Computed values

r2SCAN+rVV10 run on hydrogen-terminated germanium (111) with one Ge-H bond per top-layer atom, etch step (*Ge)GeHF2 + HCl(g) → *GeH + GeHClF2(g) (HCl breaking the last Ge-Ge back bond), periodic slab with a lateral area of 1.25 nm² (remark: its k-points omit Γ, so the gap may be too wide) finished: vacuum-aligned lowest unoccupied level of the product slab, free of gaseous products = -3.20 eV